Simulation summary

Compound  Symmetry  Case  Method  Result
hexagonal Hf3N2S  #187  wavelength: 633, thickness: 10  r2SCAN meta-GGA  least plasma energy over polarisations 2.57 eV; width of the clear window above the lowest plasmon 0.00 eV; reflectance at 633 nm 60 %; plasmonic quality −ε1/ε2 at 633 nm 0.06; lightness L* 82; redness a* -3
tetragonal KCu4S3  #123  wavelength: 2480, thickness: 10  r2SCAN meta-GGA  least plasma energy over polarisations 1.23 eV; ratio of the second-greatest to the greatest of the three principal plasma energies 1; width of the clear window above the lowest plasmon 0.24 eV; reflectance at 2480 nm 84 %; plasmonic quality −ε1/ε2 at 2480 nm 1.98; lightness L* 51